Formula	Space group	Case	Method	Remark	Result	experiment
Rb2TaF2Br4	C2/m	(110) surface, 17.8 Å film	HSE03+SOC	-	density of states within about 0.2 eV of the Fermi level 0.512 states/eV per atom	-
D022 VPt₃	-	-	DFT-PBEsol	-	density of states within about 0.2 eV of the Fermi level 0.931 states/eV per atom; mean Fermi velocity 3.075 10⁵ m/s; spin polarisation near the Fermi level 26.15 %; largest spin moment on one atom 0.489 μB	VPt3 (phase not stated): ordered moment = 1 μB (for V, 1.7 K, atomically ordered)
Sr₂CoPtO₆ (strontium cobalt platinum oxide)	-	thin (100)-oriented layer, thickness ≈ 8 Å	DFT (LDA)	-	density of states within about 0.2 eV of the Fermi level 0.661 states/eV per atom; spin polarisation near the Fermi level -34.23 %; largest spin moment on one atom 1.885 μB	-
rhombohedral Sc₃CF₃	R3̄	ultrathin sheet, thickness 1 layer	TM	-	density of states within about 0.2 eV of the Fermi level 0.407 states/eV per atom	-
orthorhombic Fe-Pt-Pd-Ni compound Fe₅PtPdNi₃(010)	Amm2	film 7.2 angstroms in thickness	BLYP	-	density of states within about 0.2 eV of the Fermi level 0.983 states/eV per atom; spin polarisation near the Fermi level -65.41 %; largest spin moment on one atom 3.027 μB	-
rhombohedral Sc-Rh-Cu-Zn compound Sc₄Rh₂CuZn	R3̄m	-	DFT-r2SCAN	-	density of states within about 0.2 eV of the Fermi level 0.614 states/eV per atom	-
tetragonal Ca-Mg-Y compound CaMgY₂	P4/mmm	-	DFT-HSE06	-	density of states within about 0.2 eV of the Fermi level 0.674 states/eV per atom; mean Fermi velocity 2.394 10⁵ m/s	-
tetragonal Sr-Mg-La-In compound SrMgLaIn(110)	P4mm	film 13.9 angstroms in thickness	DFT-r2SCAN	-	density of states within about 0.2 eV of the Fermi level 0.839 states/eV per atom	-
hexagonal Ba₂Ga₃Si (barium gallium silicide)	P6̄m2	(112̄0)-oriented surface, film 6.5 angstroms in thickness	BLYP	-	density of states within about 0.2 eV of the Fermi level 0.719 states/eV per atom	-
Ru-Ag-Cu compound RuAgCu₂	-	thin (112̄0)-oriented layer, ~8 Å thick, outermost Ag replaced by Rh	DFT-r2SCAN	-	density of states within about 0.2 eV of the Fermi level 0.800 states/eV per atom	-
monoclinic NbWS₃Se	Pm	ultrathin sheet, thickness 1 layer	rVV10	-	density of states within about 0.2 eV of the Fermi level 0.481 states/eV per atom	-
hexagonal FeAl₆Ge₂ (iron aluminum germanide)	P6̄2m	-	v2-sregTM	-	density of states within about 0.2 eV of the Fermi level 0.304 states/eV per atom	-
orthorhombic Ti-Pt compound TiPt	Pnma	-	TM	-	density of states within about 0.2 eV of the Fermi level 0.672 states/eV per atom	-
V5MnRu4	P4/mmm	-	WC	-	density of states within about 0.2 eV of the Fermi level 1.365 states/eV per atom	-
rhombohedral Cu-Al compound Cu₃Al₄(112̄0)	R3m	film 4.1 angstroms in thickness	DFT-r2SCAN	doubtful: the cells may differ in a second way, such as a distortion that only some of them made, so their differences needn't come from the stated change	density of states within about 0.2 eV of the Fermi level 0.383 states/eV per atom	-
orthorhombic LaNiGe₂ (lanthanum nickel germanide)	Pnma	(001)-oriented surface, film 5.2 angstroms in thickness	r²SCAN+rVV10	doubtful	density of states within about 0.2 eV of the Fermi level 0.454 states/eV per atom	-
rhombohedral Au-In-Sn compound Au₂InSn(112̄0)	R3m	film 5.9 angstroms in thickness	DFT-HSE06	doubtful	density of states within about 0.2 eV of the Fermi level 0.318 states/eV per atom	-
rock-salt GaTe	Fm-3m	-	SCAN	-	density of states within about 0.2 eV of the Fermi level 0.389 states/eV per atom; mean Fermi velocity 11.79 10⁵ m/s	-
Ga2Al2N3P	R3m	-	r²SCAN+SOC	-	density of states within about 0.2 eV of the Fermi level 0.076 states/eV per atom	-
orthorhombic Pd-Au-In compound Pd₈AuIn₂(001)	Immm	film 12.0 angstroms in thickness	HISS	-	density of states within about 0.2 eV of the Fermi level 0.295 states/eV per atom	-
tetragonal Hf-Ru-Zn compound Hf₂RuZn(110)	P4/mmm	film 11.4 angstroms in thickness	DFT-PBEsol	-	density of states within about 0.2 eV of the Fermi level 0.508 states/eV per atom	-
tetragonal Pd₄P (palladium phosphide)	I4₁/a	-	DFT-PBEsol	-	density of states within about 0.2 eV of the Fermi level 0.415 states/eV per atom	-
hexagonal Ca-Bi compound CaBi(101̄0)	P6₃/mmc	film 8.4 angstroms in thickness	r²SCAN+SOC	doubtful	density of states within about 0.2 eV of the Fermi level 0.337 states/eV per atom	-
rhombohedral Y₃N₂ (yttrium nitride)	R3̄m	(112̄0)-oriented surface, film 5.2 angstroms in thickness	HSE03	-	density of states within about 0.2 eV of the Fermi level 0.654 states/eV per atom	-